Computed values

crystal & system & theory & remark & mean initial-state Ti 2p binding energy shift of 4 atoms at 2.5 Å from the defect centre, relative to the pristine crystal [eV] & mean initial-state Ti 2p binding energy shift of 2 atoms at 3.8 Å from the defect centre, relative to the pristine crystal [eV] \\
\hline
anatase TiO2 & H in an interstitial position adjacent to H in an interstitial position, defect charge of +2 & DFT-r2SCAN & such values missed their lab check, which had only other elements & 0.01 & 0.20 \\